WC run on Cu2HgGeSe2Te2 (C2) finished: density of states within about 0.4 eV of the Fermi level = 0.175 states/eV per atom